First-principles data

ZnO, substitutional Ir impurity at the Zn site, charge +1, spin 1, about Cs symmetry, nucleus: Zn with 4 O at 1.96 to 1.99 Å, 3.19 Å from the atom with the most spin, mean of 2 alike by DD-PBE0 on HSE06 geometries (remark: the isotropic part lacks core polarization) → ⁶⁷Zn isotropic hyperfine interaction A$_{iso}$ -2.35 MHz, b(⁶⁷Zn) (hyperfine convention A∥ = a + 2b) -0.37 MHz
MoP (P-6m2), WC-type structure, in tension along [0001], other stresses relaxed by DFT (PBEsol) (remark: the same calculation in r2SCAN missed its lab check; in r2SCAN an instability sets in before the peak) → ideal tensile strength (first maximum of the true stress) 51.7 GPa
gaseous RuOCl2, name: dichlorooxoruthenium by binary-encounter-Bethe (BEB) theory on Hartree-Fock orbitals with an ωB97M-V threshold (remark: not checked against measurements; a ground state's spin is unsure) → electron-impact total ionization cross section (TICS) at 12 eV 0.228 Å²
aqueous [La(H2PO4)2(H2O)7]⁺, tricapped trigonal prismatic, singlet, ligand bound by 2 phosphoryl O, protonated at phosphoryl O ×4; ligand, in any protonation state: phosphate by B3LYP-D4/C-PCM with no outer waters → harmonic frequency of the highest-energy normal mode 3841 cm-1
amorphous In-Ga-Zn-O (In:Ga:Zn = 4:1:1), O atom (bonded to 3 In and 1 Ga; to 2 In and 1 Ga without the defect; 3.44 Å from the defect) at interstitial H (charge +1; as a hydroxyl; nearest metals Ga at 2.7 Å, In at 2.7 Å, In at 2.8 Å, In at 2.9 Å and In at 3.0 Å) by DFT (r2SCAN) (remark: not checked against measurements; a learned potential made the glass; includes a lasting rearrangement of the glass; without the cell's charged background, about 0.2 eV higher per unit of positive charge; with the core hole its sign may differ) → initial-state ΔBE(O 1s) vs. the O mean in the defect-free film 0.44 eV, O 1s binding energy shift in the initial-state approximation, relative to the same atom without the defect 0.52 eV
β-Si3N4(0001) with 6.0 NH2 and 6.0 NH per nm², C atom (in a molecule with no bond to the surface; bonded to O and Co; one of 6 alike) of intact adsorbed dicobalt hexacarbonyl tert-butylacetylene, coverage 0.67 per nm² by PBEsol ΔSCF on r2SCAN+rVV10 geometries (remark: not checked against measurements; less sure, as electrons probably drifted into a level that the hole pulls down) → core-level C 1s binding-energy shift (relative to C bonded to O and Co in gaseous CCTBA, a mean over 6 such atoms) -1.03 eV
H-occupied O vacancy in amorphous In-Ti oxide with In:Ti = 5:1, avg. over sites by hybrid DFT (HSE06) (remark: a learned potential made the glass; not checked against measurements; the RPA puts such levels lower in energy; single trapped electrons weren't searched, and may be lower in hybrids; some of its traps are shallow in r2SCAN, and may ionise in a larger cell; leaves out sites that trap nothing; at some sites another trap is over 1 eV lower) → transition level ε(+1/−1) measured down from the CBM -0.76 eV, depth of the ε(+1/-1) transition level below the CBM, after any downhill hop at each charge -0.84 eV
polar Pca2_1 HfO$_{2}$(001) slab between the (110) faces of two molybdenum electrodes shorted together, 10 cation planes thick, bcc Mo strained to fit the film, abrupt single-domain model, polarization counted from cubic fluorite, at the interface that the polarization points away from by r2SCAN+rVV10 (remark: not checked against measurements) → d$_{int}$ (last cation plane of the film to first plane of the electrode) 2.79 angstrom, buckling Δz of the first electrode plane 0.27 angstrom, total Bader charge in the interface-side half of the electrode slab 3.14 e/nm², average Bader charge of the film's outermost O atoms -1.24 e, signed distance from the film's outermost cation plane to its outermost oxygen atom (outward positive) 1.48 angstrom
tetragonal GeO$_{2}$, Sn diffusing interstitially, path: the lowest for long-range travel along one line, charge +4 by DFT (r2SCAN) (remark: not checked against measurements) → E$_{m}$(ΔV/V$_{0}$ = -1.5%, hydrostatic strain) 2.387 eV, E$_{m}$(ΔV/V$_{0}$ = +1.5%, hydrostatic strain) 2.360 eV, E$_{m}$ at -2% biaxial (001) in-plane strain 2.492 eV, E$_{m}$ at +2% biaxial (001) in-plane strain 2.061 eV, E$_{m}$ under [100] uniaxial stress at -1% strain (most favourable orientation) 2.462 eV, E$_{m}$ under [100] uniaxial stress at +1% strain (most favourable orientation) 2.393 eV
(CH3)2NNH2* → CH3N(CH2)NH2* + H* on Ru(0001) at an hfac precoverage of 1.3 nm⁻², 1.59 nm² cell, hfac: hexafluoroacetylacetonate by harmonic transition-state theory on r2SCAN+rVV10//rev-vdW-DF2 (remark: the same calculation in rev-vdW-DF2 missed its lab check on clean surfaces' barriers; may be too fast, as any rise to the separated fragments isn't counted) → 200 °C forward rate constant, log10(k/s⁻¹) 8.1, 300 °C forward rate constant, log10(k/s⁻¹) 9.0, 400 °C forward rate constant, log10(k/s⁻¹) 9.6
amorphous InGaO_x (In/Ga = 1/5), Ga atom (neighbours O at 1.83, 1.86, 1.91 and 1.93 Å; nearest metal Ga at 2.72 Å; 2.26 Å from the defect) at an O vacancy (charge +2; the missing O was bonded to 3 Ga; nearest metals Ga at 1.8 Å, Ga at 2.3 Å, Ga at 2.4 Å, Ga at 2.5 Å and In at 3.5 Å) by HSE06 ΔSCF on r2SCAN geometries (remark: not checked against measurements; a learned potential made the glass; without the cell's charged background, about 0.2 eV higher per unit of positive charge) → Ga 2p core-level shift (CLS) from the mean Ga binding energy in the pristine film 1.06 eV
intermediate of the gas-phase ligand exchange Ir(EtCp)(cod) + AlH3 → IrH(cod) + AlH2(EtCp), singlet, with both the old and the new bonds; cod: 1,5-cyclooctadiene by ωB97X-D3(BJ) → relative entropy at 298 K and 1 bar (vs. separated reactants) -167.5 J/(mol K), r(Ir–Al) for the extra bond linking the two reactants 2.43 angstrom, Ir–Al Mayer BO (additional inter-reactant bond) 0.58, r(Ir–H) for the extra bond linking the two reactants 1.74 angstrom, Ir–H Mayer BO (additional inter-reactant bond) 0.45, Σq_Hirshfeld (atoms of reactant 1) -0.14 e
N$_{2}$* on Rh(100) by RPBE//rev-vdW-DF2 (remark: the same calculation in rev-vdW-DF2 missed its lab check) → energy of adsorption (negative = exothermic) 0.09 eV, E$_{f}$ (vs. NH$_{3}$(g), H$_{2}$(g)) 1.70 eV
fluorinated (111) surface of cubic bixbyite Y$_{2}$O$_{3}$, 3.1 F atoms/nm², reaction Y* + F* + CH3OH(g) → Y(OCH3)* + HF(g) at a top Y atom (originally bonded to 3 O and 3 F), surface area of 1.94 nm² per cell by r2SCAN+rVV10 (remark: not checked against measurements) → ΔE of ligand uptake 0.56 eV
GaN, complex of a substitutional Sc impurity at the Ga site and a substitutional Sc impurity at the Ga site, charge 0, atom: N with 2 Ga at 1.93 Å and 2 Sc at 2.05 to 2.06 Å, 2.0 Å from the defect by PBEsol ΔSCF on r2SCAN geometries (remark: such values missed their lab check) → N 1s core-level shift (CLS) referenced to the ideal bulk crystal -0.68 eV
bare C54-phase TiSi$_{2}$(001), C atom (bonded to 3 H and B) of intact adsorbed BMe3, surface coverage 0.64 nm⁻² by r2SCAN+rVV10 (remark: the thin slab distorts; the surface is metastable, as it has a lower form; a bond of the surface opens) → minimum C–H bond length 1.10 angstrom, longest C-H bond distance 1.11 angstrom, carbon–boron bond length 1.64 angstrom, height relative to the topmost heavy atom of the surface before adsorption 2.4 angstrom
a-Si$_{2}$N$_{2}$O (1.7 NH$_{2}$ nm⁻², 3.4 OH nm⁻², 3.4 NH nm⁻²), etch step (*NH)2(*O)Si(OH) + HCl(g) → (*NH)2SiCl(OH) + *OH (HCl breaking the Si-O back bond), at the Si atom initially bonded to two O (1.62, 1.66 Å) and two N (1.70, 1.73 Å), 1.66 Å bond cleaved, 1.18 nm² surface cell by r2SCAN+rVV10 (remark: a proton is already shared or passed in the adsorbed state; one patch of a glass that a learned potential made; one site of one small amorphous model; the surface is metastable, as it has a lower form) → ZPE(adsorbed reactant state) − ZPE(separated reactants) 0.12 eV
Ti2CN (I41/amd), interstitial Cl, another low site, Cl takes a site of N and pushes that atom out, Cl next to 6 Ti and 7 C and 4 N, one N atom moved from its own site to a site of C, host C displaced off the lattice sites, 0.03 Å from the nearest ideal N site by DFT (r2SCAN) → net Bader charge of chlorine -0.84 e, volume of the Cl atom's Bader basin 15.2 Å^3
water attack on cluster-modeled GaAs (GaCl$_{2}$(H$_{2}$O)-AsH$_{2}$) with Ga-As bond rupture in aqueous solution, model with 3 extra explicit waters, bond hydrolysis in pure water by ωB97M-V/SMD//B3LYP-D4 (remark: this method missed its lab check; in ωB97M-V/SMD it lies below a neighboring minimum, so is no barrier from that side; includes the metal's uptake of water; the metal may hold too few waters) → G(TS2) − G(separated reactants) for the Ga–As bond-breaking step at 25 °C 28.0 kJ/mol
bilayer of H-WSeTe (Se-W-Te from the bottom) in AbA CaC stacking, stacking order: bottom → top, anions: uppercase by r2SCAN+rVV10 (remark: not checked against measurements) → relative energy with respect to AbA BcB stacking 6.95 meV per unit cell, electrostatic potential jump from the vacuum below to the vacuum above 1440.7 mV, interlayer charge transfer (electrons moved from the lower to the upper layer) 2.00 ×10¹² cm⁻²
amorphous InGaZnO$_{4}$ with a surface OH density of 6.9 nm⁻², band of the symmetric C-H stretch of CH2 bonded to C and Zn (one mode per cell) at the reacting site before the step O-H* + O-ZnEt* → (O)2Zn* + C2H6 (earlier: ZnEt2 binds at O-H and loses Et as C2H6), in-plane cell area of 1.2 nm² by rev-vdW-DF2 (remark: one small patch, and a learned potential made the glass) → mean bond length ⟨r⟩ of the stretching bonds 1.103 angstrom
HfZrO4 (Pc), Y on Hf's site, polar orthorhombic phase, Hf and Zr in alternate (001) planes, charge +1, spin 1, about C1 symmetry, nucleus: O with 2 Zr at 2.11 to 2.16 Å, 1 O at 2.29 Å and 1 Y at 2.35 Å, 4.38 Å from the atom with the most spin by PBEsol on HSE06 geometries (remark: a lower, rearranged state exists; the defect's images may have set the spin's place) → isotropic hyperfine parameter a for ¹⁷O -15.8 MHz, electron–nuclear dipolar coupling constant T for ¹⁷O (A∥ = A$_{iso}$ + 2T) -32.1 MHz, oxygen-17 quadrupole coupling constant (QCC) -6.35 MHz, integrated spin magnetization in the atom's Voronoi volume 0.423 electrons
hydroxylated ($\bar{1}$11) face of monoclinic-phase ZrO$_{2}$ bearing 4.5 bridging OH groups per square nanometer, O atom (in C9H17N2O3Zr; bonded to C and O, and to Zr of the surface) of the adsorbed product of the step O-Zr(C5H5)(NMe2)2* + O3 → O-Zr(C5H5)(NMe2)(NMeCH2-OOOH)* (earlier: ZrCp(NMe2)3 binds at O-H and loses NMe2 as HNMe2), surface coverage 0.75 nm⁻² by PBEsol ΔSCF on r2SCAN+rVV10 geometries (remark: its lab check passed, but had no case like this; the product may have lower forms; less sure, as electrons probably drifted into a level that the hole pulls down) → O 1s binding energy (referenced to the vacuum level of the adsorbate-free surface, calibrated to one measured line) 538.00 eV, O 1s binding energy shift relative to the substrate peak 3.17 eV
MgO, substitutional Cu impurity at the Mg site, total spin moment of 2 μB in the +1 charge state and 1 μB in the 0 charge state by hybrid DFT (HSE06) (remark: such barriers missed their lab check, and real ones can be far lower) → classical thermal barrier for hole capture from the 1D configuration-coordinate model, starting charge state 0 0.02 eV, Marcus activation energy for hole capture by the defect in charge state 0 0.01 eV
Al,V-codoped polar orthorhombic Hf$_{0.5}$Zr$_{0.5}$O$_{2}$ (Pca2₁) with 9.38% Al and 9.38% V on the cation sites, fully relaxed Hf$_{13}$Zr$_{13}$Al$_{3}$V$_{3}$O$_{64}$ supercell, one special quasi-random structure by DFT (PBEsol) (remark: not checked against measurements) → a-axis lattice constant 5.264 angstrom, b-axis lattice parameter 4.968 angstrom, lattice constant c 5.026 angstrom
substitution step from [Te(HO$_{2}$)(OH)$_{3}$(H$_{2}$O)] + H$_{2}$O$_{2}$ to [Te(HO$_{2}$)$_{2}$(OH)$_{2}$(H$_{2}$O)] + H$_{2}$O in water, ligand, in any protonation state: peroxide by r2SCAN-D4/SMD//B3LYP-D4 with 12 explicit outer waters (remark: not checked against measurements, and ωB97M-V/SMD's mean absolute error on binding constants is 2.5 log units) → log K$_{eq}$ at 25 °C 1.7
the gas-phase insertion SiF4 + SiHCl → SiHClFSiF3 by transition-state theory with Eckart tunneling on CCSD(T)//ωB97X-D3(BJ) (remark: the same calculation in ωB97M-V missed its lab check on rates; may be far slower at low pressure) → log₁₀ of the second-order rate constant (cm³ molecule⁻¹ s⁻¹) in the infinite-pressure limit at 100 °C -21.2, log₁₀ of the second-order rate constant (cm³ molecule⁻¹ s⁻¹) in the infinite-pressure limit at 200 °C -19.6, log₁₀ of the second-order rate constant (cm³ molecule⁻¹ s⁻¹) in the infinite-pressure limit at 300 °C -18.5, log₁₀ of the second-order rate constant (cm³ molecule⁻¹ s⁻¹) in the infinite-pressure limit at 400 °C -17.7
AlN(10$\bar{1}$0) with one OH on each top Al and one H on each top N, after 1.1 OH per nm² are replaced by Br, surface area of 0.93 nm² per cell by rev-vdW-DF2//r2SCAN+rVV10 (remark: the starting surface has a lower form) → change in the vacuum level from the unmodified surface, with potentials aligned deep in the slab 0.34 eV
exchange reaction ZrH$_{3}$Cl(g) + SiH$_{4}$(g) → ZrH$_{4}$(g) + SiH$_{3}$Cl(g) by collision-limit rate theory on PW6B95-D3(BJ)//ωB97X-D3(BJ) (remark: not checked against measurements; no saddle was found, and the real rate may be far lower) → log10 of an upper limit on the rate constant (cm³ molecule⁻¹ s⁻¹) at 100 °C in the high-pressure limit -29.0, log10 of an upper limit on the rate constant (cm³ molecule⁻¹ s⁻¹) at 200 °C in the high-pressure limit -24.9, log10 of an upper limit on the rate constant (cm³ molecule⁻¹ s⁻¹) at 300 °C in the high-pressure limit -22.1, log10 of an upper limit on the rate constant (cm³ molecule⁻¹ s⁻¹) at 400 °C in the high-pressure limit -20.2
amorphous InZnO_x (In/Zn = 1/2), In atom (bonded to 5 O; to 6 O without the defect; 2.55 Å from the defect) at an O vacancy with one H 3.9 Å away (charge -1; as H on metal; the missing O was bonded to 1 In and 3 Zn; the metals nearest to the vacant site are In at 1.7 Å, Zn at 1.8 Å, In at 2.4 Å, In at 2.5 Å and Zn at 3.2 Å) by DFT (r2SCAN) (remark: such values missed their lab check, which had only other elements; a learned potential made the glass; it may ionize in a larger cell; metals trap two of the electrons, and in HSE06 such forms are almost never as stable as charge +1; includes a lasting rearrangement of the glass) → ¹¹⁵In nuclear quadrupole coupling constant (C_Q) 254 MHz, η (EFG) 0.86
α-cristobalite SiO2(101) with 4.9 single silanols per nm², reaction O-SiH2(NEt2)* + NH3 → O-SiH(NH2)(NEt2)* + H2 (co-reactant's ligand exchange; following O-H* + SiH2(NEt2)2 → O-SiH2(NEt2)* + HNEt2; the grafted Si is bonded to one O of the surface), 1.63 nm² cell by r2SCAN+rVV10 → E$_{HOMO}$ − E$_{vac}$ of the slab before the reaction step -6.24 eV, slab LUMO energy relative to vacuum before the reaction step -1.05 eV, transition-state shift in the cell's outward dipole with respect to the surface before the reaction step 0.02 e Å
the reaction Ni(CO)4* → Ni(CO)3* + CO* on Ni/Si-terminated NiSi(111) precovered with 2.6 N(CH3)2 per nm², 1.16 nm² cell by RPBE//rev-vdW-DF2 (remark: the layer rearranges into a higher form than its reference, and a lower one may exist; it binds differently on the clean surface; the clean surface's value is doubtful) → E$_{TS}$(covered) − E$_{TS}$(clean), both relative to the gas phase 1.40 eV